DFT results

## Ca4LaLuGe2N2 in P4/mmm, 1 + 1 superlattice
BLYP results
average volume per atom: 23 Å^3/atom

## ordered Sn₀.₅Ge₀.₅Te, nanosheet, bilayer, twist angle 180°, Sn above subsurface Te
vdW-DF2 results
remark: doubtful
work function φ: 4.8 eV

## orthorhombic ordered Ta₀.₅Nb₀.₅Co₂ in #51, superlattice with 2/2 periodicity
DFT-r2SCAN results
average volume per atom: 12 Å^3/atom

## tetragonal Fe₃Co₂Ir₂Cu in #123, superlattice with 2/2 periodicity
MACE-MPA-0 (machine-learned potential) results
bulk modulus B_0: 201 GPa